[PBEsol] Na2CsH2F [Immm]: CBM effective mass = 0.59 mₑ